Calculated properties

low-temperature orthorhombic La₂CuO₄ by r2SCAN → La-site Vzz -18.5 ×10²¹ V/m², electric field gradient asymmetry η at the lanthanum nucleus 0.01, unsigned quadrupole coupling constant (QCC) of La 92.4 MHz, La NQR frequency ν_NQR (highest line) 19.8 MHz, Cu-site Vzz -9.45 ×10²¹ V/m², electric field gradient asymmetry η at the copper nucleus 0.09